{"compound": "Mn3Co2O5", "space_group": "R-3m, rhombohedral", "system": "(11-20)-plane biaxial strain: -2.25%", "method": "DFT (PBE)", "average DOS within approximately ±0.2 eV of the Fermi level [states/eV per atom]": 0.793, "degree of spin polarisation around E_F [%]": -13.97, "highest spin magnetic moment among all atomic sites [μ_B]": 4.165, "strain energy E_s [meV per atom]": 1.555}
{"compound": "orthorhombic rhodium germanide", "method": "DFT (PBEsol)", "average DOS within approximately ±0.2 eV of the Fermi level [states/eV per atom]": 0.433}
{"compound": "HfMo", "space_group": "Pm-3m, cubic", "method": "DFT (PBEsol)", "average DOS within approximately ±0.2 eV of the Fermi level [states/eV per atom]": 1.728, "average electron speed at the Fermi level [10⁵ m/s]": 4.451}
{"compound": "TiSSe", "system": "2D sheet", "method": "optB88-vdW", "average DOS within approximately ±0.2 eV of the Fermi level [states/eV per atom]": 0.218}
{"compound": "cobalt monogermanide (CoGe)", "space_group": "F-43m, cubic", "method": "DFT (LDA)", "average DOS within approximately ±0.2 eV of the Fermi level [states/eV per atom]": 0.591, "average electron speed at the Fermi level [10⁵ m/s]": 5.266, "relative total energy (P213 phase taken as zero) [meV per atom]": 811.2}
{"compound": "cobalt aluminide (CoAl)", "space_group": "P2_13, cubic", "method": "DFT (r2SCAN)", "average DOS within approximately ±0.2 eV of the Fermi level [states/eV per atom]": 0.838, "degree of spin polarisation around E_F [%]": -32.39, "highest spin magnetic moment among all atomic sites [μ_B]": 0.775}
{"compound": "Ba2TaSnO6", "space_group": "P4/mmm, tetragonal", "system": "(100)-plane biaxial strain: +1.2%", "method": "DFT (PBEsol)", "average DOS within approximately ±0.2 eV of the Fermi level [states/eV per atom]": 0.097, "strain energy E_s [meV per atom]": 3.449, "⟨σ_∥⟩ (tension positive) [GPa]": 3.397}
{"compound": "CaCu5-type lanthanum pentanickel", "space_group": "P6/mmm, hexagonal", "method": "DFT (r2SCAN)", "average DOS within approximately ±0.2 eV of the Fermi level [states/eV per atom]": 0.689, "degree of spin polarisation around E_F [%]": -55.71, "highest spin magnetic moment among all atomic sites [μ_B]": 0.427}
{"compound": "VNbO4", "space_group": "Cmmm", "system": "+3% biaxial strain in the (010) plane", "method": "PBE+rVV10L", "average DOS within approximately ±0.2 eV of the Fermi level [states/eV per atom]": 0.581, "degree of spin polarisation around E_F [%]": 86.56, "highest spin magnetic moment among all atomic sites [μ_B]": 1.581}
{"compound": "NbWO5", "space_group": "I4mm, tetragonal", "system": "cell parameters taken from TiWO5", "method": "DFT (r2SCAN)", "average DOS within approximately ±0.2 eV of the Fermi level [states/eV per atom]": 0.252}
{"compound": "Ni3Sn2Bi2", "space_group": "Cm, monoclinic", "method": "DFT (r2SCAN)", "average DOS within approximately ±0.2 eV of the Fermi level [states/eV per atom]": 0.431}
{"compound": "VGe2Sb", "space_group": "R3m", "system": "-1.6% biaxial strain in the (0001) plane", "method": "DFT (PBEsol)", "average DOS within approximately ±0.2 eV of the Fermi level [states/eV per atom]": 0.766, "average electron speed at the Fermi level [10⁵ m/s]": 2.576, "strain energy E_s [meV per atom]": 4.010, "⟨σ_∥⟩ (tension positive) [GPa]": -1.903}
{"compound": "CdTi4P4S", "space_group": "I4/mmm, tetragonal", "system": "at 8 GPa", "method": "DFT (PBE)", "average DOS within approximately ±0.2 eV of the Fermi level [states/eV per atom]": 0.635}
{"compound": "RhCo", "space_group": "R-3m, rhombohedral", "method": "DFT (LDA)", "average DOS within approximately ±0.2 eV of the Fermi level [states/eV per atom]": 1.678, "average electron speed at the Fermi level [10⁵ m/s]": 3.371, "degree of spin polarisation around E_F [%]": -13.59, "highest spin magnetic moment among all atomic sites [μ_B]": 1.702}
{"compound": "Ta2GeSi3", "space_group": "Amm2, orthorhombic", "method": "DFT (PBE)", "average DOS within approximately ±0.2 eV of the Fermi level [states/eV per atom]": 0.283}
{"compound": "MgAu", "space_group": "R-3m, rhombohedral", "method": "DFT (PBE)", "remark": "doubtful: it relaxed to a cell whose proportions differ from the given one's by over 8%", "average DOS within approximately ±0.2 eV of the Fermi level [states/eV per atom]": 0.347, "average electron speed at the Fermi level [10⁵ m/s]": 10.48}
{"compound": "lead (Pb)", "space_group": "Fm-3m, cubic", "method": "rev-vdW-DF2", "average DOS within approximately ±0.2 eV of the Fermi level [states/eV per atom]": 0.520, "average electron speed at the Fermi level [10⁵ m/s]": 13.85}
{"compound": "CrVTe4", "space_group": "P-6m2, hexagonal", "method": "DFT (LDA)", "remark": "doubtful", "average DOS within approximately ±0.2 eV of the Fermi level [states/eV per atom]": 0.429, "degree of spin polarisation around E_F [%]": -15.30}
{"compound": "Rh6PbGe", "space_group": "P-6m2, hexagonal", "system": "+2.4% (0001) biaxial strain, out-of-plane dimension fixed", "method": "DFT (PBE)", "average DOS within approximately ±0.2 eV of the Fermi level [states/eV per atom]": 0.912, "strain energy E_s [meV per atom]": 21.02, "⟨σ_∥⟩ (tension positive) [GPa]": 8.582}
{"compound": "zinc-blende FeN", "space_group": "F-43m", "system": "+1% biaxial strain in the (001) plane", "method": "DFT (PBE)", "average DOS within approximately ±0.2 eV of the Fermi level [states/eV per atom]": 0.661, "average electron speed at the Fermi level [10⁵ m/s]": 3.608, "strain energy E_s [meV per atom]": 1.415, "⟨σ_∥⟩ (tension positive) [GPa]": 2.488}
{"compound": "WRe", "space_group": "Pm-3m, cubic", "method": "SCAN", "average DOS within approximately ±0.2 eV of the Fermi level [states/eV per atom]": 0.760, "average electron speed at the Fermi level [10⁵ m/s]": 6.968, "isotropically averaged Drude plasma energy [eV]": 9.054, "orientation-averaged ρλ product [10⁻¹⁶ Ω m²]": 5.057}
{"compound": "HgMn3S4", "space_group": "P-3m1, trigonal", "system": "at 1.5 GPa", "method": "DFT (PBE)", "average DOS within approximately ±0.2 eV of the Fermi level [states/eV per atom]": 0.639, "degree of spin polarisation around E_F [%]": -2.51, "highest spin magnetic moment among all atomic sites [μ_B]": 3.027}
{"compound": "Ti4CdAlC2", "space_group": "P-6m2, hexagonal", "system": "(10-10)-plane biaxial strain: +1.6%", "method": "AM05", "average DOS within approximately ±0.2 eV of the Fermi level [states/eV per atom]": 0.516}
{"compound": "W3Co3Ge2Si", "space_group": "P-62m, hexagonal", "method": "DFT (r2SCAN)", "average DOS within approximately ±0.2 eV of the Fermi level [states/eV per atom]": 0.498, "degree of spin polarisation around E_F [%]": -1.18, "highest spin magnetic moment among all atomic sites [μ_B]": 1.036}
{"compound": "palladium (Pd)", "space_group": "Fm-3m, cubic", "method": "DFT (LDA)", "average DOS within approximately ±0.2 eV of the Fermi level [states/eV per atom]": 2.071, "average electron speed at the Fermi level [10⁵ m/s]": 3.081}
{"compound": "titanium disulfide (TiS2)", "space_group": "P-3m1, trigonal", "method": "PBE+D3(BJ)", "average DOS within approximately ±0.2 eV of the Fermi level [states/eV per atom]": 0.184, "average electron speed at the Fermi level [10⁵ m/s]": 3.364}
{"compound": "C2Si3", "space_group": "R-3m", "method": "DFT (LDA)", "average DOS within approximately ±0.2 eV of the Fermi level [states/eV per atom]": 0.223}
{"compound": "Si5Ge4Sn", "space_group": "R3m, rhombohedral", "system": "at 4 GPa", "method": "DFT (PBEsol)", "average DOS within approximately ±0.2 eV of the Fermi level [states/eV per atom]": 0.101}
{"compound": "TiPt2NiSi4", "space_group": "Pm", "system": "+1.6% biaxial strain in the (010) plane", "method": "DFT (r2SCAN)", "average DOS within approximately ±0.2 eV of the Fermi level [states/eV per atom]": 0.548}
{"compound": "TiVO4", "space_group": "I-4m2, tetragonal", "system": "at 16 GPa", "method": "DFT (PBE)", "average DOS within approximately ±0.2 eV of the Fermi level [states/eV per atom]": 0.427, "degree of spin polarisation around E_F [%]": 87.28, "highest spin magnetic moment among all atomic sites [μ_B]": 0.964}
{"compound": "RuIrNiSi6", "space_group": "Imm2, orthorhombic", "method": "DFT (PBEsol)", "average DOS within approximately ±0.2 eV of the Fermi level [states/eV per atom]": 0.354}
{"compound": "Mn2Ag4GaPb", "space_group": "R-3m", "method": "SCAN", "average DOS within approximately ±0.2 eV of the Fermi level [states/eV per atom]": 0.284, "degree of spin polarisation around E_F [%]": -17.73, "highest spin magnetic moment among all atomic sites [μ_B]": 4.167}